Calculated properties

compound  space group  case  method  remark  result  measured
ordered Si₁.₅Ge₀.₅C  Cc  -  GGA-PBEsol  without LO-TO splitting  highest zone-center phonon frequency 759 cm⁻¹  -
ScGeSbTe₃Se  Pm  -  GGA-PBE  doubtful: it includes the strain energy of another functional's geometry  energy of mixing from ScGeSbTe4 and ScGeSbSe4 in the R3m structure 8.165 meV/atom  -
NiSnSb₂  R3m  substitutional iron on the nickel site, 1-in-7 replacement  DFT-LDA  -  density of states within about 0.4 eV of the Fermi level 0.573 states/eV per atom  -
NaTl  -  (110) film, about 8 Å thick, with Pb for the outermost Na  GGA-PBE  doubtful  density of states within about 0.2 eV of the Fermi level 0.486 states/eV per atom  -
Ni₃InBi  P-6m2  neutral antisite nickel on the indium sublattice, 30-site supercell, all Δμ = 0 relative to the elemental phases  GGA-PBE  doubtful  formation energy 1.97 eV  -
TiNb2MoN4  P-6m2  (11-20) surface, 4.4 Å film  GGA-PBEsol  doubtful: it includes the strain energy of another functional's geometry  surface energy 2.82 J/m²  -
baddeleyite-type hafnium oxide  -  (001) surface, d_slab = 5.2 Å  GGA-PBE  -  mean distance to the nearest neighbour 1.984 Å; distance between the film's outermost nuclei 4.480 Å; shortest distance between two atoms 1.973 Å  -
ZrSn₂S₆  -  substitutional phosphorus on the sulfur site (next to 1 Sn and 2 Zr) in a sheet, P doping level: 8.33%  HSE03  -  electron affinity 5.59 eV  -
TaVH  Fdd2  (010) surface, d_slab = 6.8 Å  DFT-LDA  doubtful: it includes the strain energy of another functional's geometry  surface energy 2.52 J/m²  -
β-tin nitride  -  (0001) surface, d_slab = 5.2 Å  PBE+D3(BJ)  -  calculated band gap 0.00 eV  bulk Sn3N4 (γ, spinel, Fd-3m): band gap 1.55 eV
TiNbGe₄  F222  -  WC  -  density of states within about 0.4 eV of the Fermi level 0.347 states/eV per atom  -
PdPtSTe  R3m  -  SevenNet-0 (machine-learned potential)  doubtful: it includes the strain energy of another functional's geometry  formation energy -0.27 eV per atom  -
CoAgAl₂  P4/mmm  substitutional gold on the silver site, (001) biaxial strain ε_∥ = -3% (ordered-cell indexing), 1 of 8 sublattice sites  GGA-PBEsol  -  density of states within about 0.4 eV of the Fermi level 0.407 states/eV per atom; spin polarisation near the Fermi level 8.87 %; net spin moment of the cell 2.985 μB; largest spin moment on one atom 0.379 μB  -
silver  -  (001) surface, d_slab = 12.4 Å  r²SCAN  -  density of states within about 0.2 eV of the Fermi level 0.269 states/eV per atom  -
Mg2SnZn3S3Se3  P31m  -  HSE06@PBE  -  calculated band gap 1.43 eV  -
rhombohedral bismuth ferrite  -  neutral bismuth monovacancy, 30-atom host supercell  r²SCAN  -  net spin moment of the cell 0.998 μB; largest spin moment on one atom 3.950 μB  -